Compound, Space group, Case, Theory, Remark, O 1s core-level shift relative to the same site in the perfect crystal [eV], O 1s XPS chemical shift vs. the mean of all oxygen sites in the defect-free crystal [eV]
ZnGaInO4, "P2/m, no. 10", "complex of a Mg atom occupying a Zn lattice site and the Ga vacancy, Ga and Zn ordered in rows, charge -3, atom: O with 1 Ga at 1.79 Å, 1 Zn at 1.88 Å and 1 Mg at 1.99 Å, 2.0 Å from the defect", PBEsol ΔSCF on r2SCAN geometries, such values missed their lab check, -2.07, -1.80